We ran r²SCAN+rVV10 on a free-standing (010) film of 6 cation layers cut from polar orthorhombic (Pca21) Hf0.5Zr0.5O2 (polar axis c, Hf and Zr in alternate planes, with 1 H2O taken up on each face per 27 Å² cell) (remark: not checked against measurements) and found that its eff. coordination no., cation layer 1 from the surface, avg. of both faces is 6.1, its eff. coordination no., cation layer 2 from the surface, avg. of both faces is 6.8 and its eff. coordination no., cation layer 3 from the surface, avg. of both faces is 6.8.

We ran rev-vdW-DF2 on CH2NH2* → CHNH2* + H* on Al/Rh-terminated RhAl(110) and found that its d(C–H) at the transition state for the bond being cleaved is 1.66 Å, its imaginary frequency of the transition state (magnitude, rigid slab) is 756 1/cm, its transition-state net Bader charge of the adsorbate is -0.47 e and its zero-point energy correction to the forward activation energy is -0.15 eV.

When Ti2Cu (space group I4/mmm, #139) is calculated with PBEsol + Boltzmann transport with electron-phonon scattering (remark: the same calculation in r2SCAN missed its lab check), the ρa(295 K), phonon-limited is 25.7 μΩ cm, the phonon-limited electrical resistivity along c at 295 K is 23.7 μΩ cm, the electron-phonon resistivity ρe-ph at 295 K (inverse of the orientationally averaged conductivity) is 25.0 μΩ cm and the electron mean free path at 295 K, ρλ/ρph is 6.05 nm.

We ran PBEsol on HSE06 geometries on an O vacancy (charge 0; 4.2 Å into the amorphous Al2O3 from the interface; nearest its centre are Al at 1.5 Å, Al at 1.7 Å and Al at 2.3 Å) in a stack of amorphous In3GaZn2O8 with an amorphous Al2O3 overlayer (remark: atoms' shifts narrowly missed their lab check; one small model of the interface) and found that its defect-induced O 1s BE shift without final-state effects (one atom 2.6 Å from the defect center, maximum signed value of the 3 site types there) is 0.23 eV, its initial-state O 1s BE with the defect minus that without it, for one atom 2.7 Å from the defect center is -0.04 eV, its initial-state O 1s BE with the defect minus that without it, for one atom 2.8 Å from the defect center is 1.32 eV, its initial-state ΔBE(O 1s) due to the defect (single atom, lower ΔBE of 2 site types 2.9 Å from defect center) is 0.01 eV, its initial-state O 1s core-electron binding energy shift (ΔCEBE) induced by the defect on one atom lying 2.9 Å from its centre, the higher in value of 2 classes at that radius is 0.16 eV and its initial-state Al 2p BE with the defect minus that without it, for one atom 2.9 Å from the defect center is -0.04 eV.

When Br/β-Mo2N(001) (atomic adlayer, Mo/N-terminated substrate) (1.08 nm² surface supercell) is calculated with rev-vdW-DF2, the eΦ at an adsorbate coverage of 5.6 per nm² is 4.71 eV, the mean atoms-in-molecules (Bader) net charge per adsorbate at 5.6 per square nanometre is -0.49 e, the eΦ at an adsorbate coverage of 6.5 per nm² is 5.04 eV, the mean atoms-in-molecules (Bader) net charge per adsorbate at 6.5 per square nanometre is -0.46 e, the eΦ at an adsorbate coverage of 7.4 per nm² is 5.20 eV and the mean atoms-in-molecules (Bader) net charge per adsorbate at 7.4 per square nanometre is -0.44 e.

When the reaction ScCl3* + Al* → ScCl2* + AlCl* on Al/Sc-terminated Al3Sc(111) precovered with 16.4 Al per nm² (1.16 nm² surface supercell) is calculated with rev-vdW-DF2 (remark: this method missed its lab check on clean surfaces' barriers; the surface itself rearranges; the layer rearranges into a lower form than its reference), the ΔETS relative to the clean surface (gas-phase reference for both) is 0.23 eV.

When Mg-Ta co-doped wurtzite AlN with 16.7% Mg and 8.33% Ta on the cation sites ((0001) thin film, +3% epitaxial strain, one Al36Mg8Ta4N48 SQS supercell, lowest unconstrained path found for ferroelectric switching of 48 f.u.) is calculated with HSE06 on r²SCAN+rVV10 geometries (remark: not checked against measurements), the activation barrier for ferroelectric switching is 65.7 meV per formula unit.

When gaseous RuF6 (name: ruthenium hexafluoride) is calculated with r²SCAN-D4//ωB97X-D3(BJ) (remark: not checked against measurements), the vertical electron affinity (VEA) is 5.66 eV, the adiabatic electron affinity is 6.12 eV and the negative-ion vertical detachment energy is 6.14 eV.